sphalerite-type cadmium telluride, tellurium interstitial (Teᵢ), charge 0, atom: Te with 1 Te at 2.75 Å and 2 Cd at 2.77 to 2.87 Å, part of the defect; PBEsol ΔSCF on r2SCAN geometries (remark: such values missed their lab check, which had only other elements); core-level Te 3d binding-energy shift (relative to the perfect crystal): -0.26 eV